orthorhombic Ru2 Y2 Zn1 (space group Immm, No. 71) was studied in vdW-DF-cx, where its N(E) within ~0.2 eV of E_F equals 0.880 states/eV per atom.
hexagonal Ba1 Cu1 Zn1 (space group P-6m2, No. 187) (same cell size and shape as BaAuCu) was studied in DFT (LDA), where its N(E) within ~0.2 eV of E_F equals 0.636 states/eV per atom and its Fermi velocity averaged over the Fermi surface equals 5.602 10⁵ m/s.
monoclinic Co2 Fe3 (space group C2/m, No. 12) (biaxially strained by +2.4% in the (001) plane) was studied in N12, where its N(E) within ~0.2 eV of E_F equals 0.891 states/eV per atom, its spin polarization near E_F equals -64.88 %, its highest spin moment of any atom equals 2.522 Bohr magnetons, its total energy per atom referenced to zero strain equals 13.12 meV/atom and its average in-plane stress (σ_xx + σ_yy)/2 (tensile > 0) equals 8.415 GPa.
tetragonal Al4 Pd5 Sc1 (space group P4/mmm, No. 123) was studied in DFT-HSE06, where its N(E) within ~0.2 eV of E_F equals 0.337 states/eV per atom.
monoclinic Sn1 Te4 Ti1 (space group P2/m, No. 10) (at 1.5 GPa) was studied in r2SCAN+D3(BJ), where its N(E) within ~0.2 eV of E_F equals 0.392 states/eV per atom.
monoclinic Ga2 N1 Sb1 (space group Cm, No. 8) was studied in r2SCAN+SOC, where its N(E) within ~0.2 eV of E_F equals 0.177 states/eV per atom.
tetragonal Ca1 Pd1 Si1 (space group P4/nmm, No. 129) was studied in SCAN, where its N(E) within ~0.2 eV of E_F equals 0.556 states/eV per atom.
orthorhombic Ca1 La1 Pt1 (space group Cmcm, No. 63) was studied in vdW-DF-cx, where its N(E) within ~0.2 eV of E_F equals 0.821 states/eV per atom.
orthorhombic Al1 Ta5 (space group Cmmm, No. 65) was studied in TM, where its N(E) within ~0.2 eV of E_F equals 0.966 states/eV per atom.
Within DFT-r2SCAN, rhombohedral Ca1 Cu2 Sn1 (space group R-3m, No. 166) (same cell size and shape as CaPd2Sn) is found to have a N(E) within ~0.2 eV of E_F of 0.201 states/eV per atom, an isotropically averaged Drude plasma energy of 4.203 eV, a bare in-plane plasma frequency ω_p,ab of 4.856 eV, a bare c-axis plasma frequency ω_p,c of 2.413 eV, a bulk resistivity × MFP, directional mean of 24.69 10⁻¹⁶ Ω m² and a ρλ figure of merit for basal-plane transport of 18.95 10⁻¹⁶ Ω m².
ThCr2Si2-type SrCo2Si2 (space group I4/mmm, No. 139) was studied in DFT-HSE06, where its N(E) within ~0.2 eV of E_F equals 0.204 states/eV per atom.
tetragonal Mg2 Si1 Sn1 (space group I4/mmm, No. 139) was studied in r2SCAN+D3(BJ), where its N(E) within ~0.2 eV of E_F equals 0.319 states/eV per atom and its Fermi velocity averaged over the Fermi surface equals 11.63 10⁵ m/s.